Computed values

MgO (space group Fm-3m), Li on Mg's site next to a vacancy of O, charge 0, spin 1/2, about C4v symmetry, nucleus: Mg with 5 O at 2.04 to 2.12 Å, 3.12 Å from the atom with the most spin, mean of 4 alike / DD-PBE0 on HSE06 geometries / ²⁵Mg nuclear quadrupole coupling constant 6.73 MHz / Voronoi spin population of the atom 0.131 electrons